Simulation summary

The recoil ejection of Ga(OH) from the surface of GaN(0001), with OH on three in four of the top Ga atoms and H2O on the rest (kick along the outward normal to the group Ga(OH) as a whole, which has 3 Ga-N bonds to the surface and whose Ga lies 2.34 Å below the highest atom, 1.05 nm² cell at 0 K, one trajectory after a recoil of 11.01 eV) was studied in r2SCAN molecular dynamics, where its restoring force on the Ga(OH) group at t = 151.3 fs equals 0.08 eV/Å and its restoring force on the Ga(OH) group at t = 193.3 fs equals 0.19 eV/Å.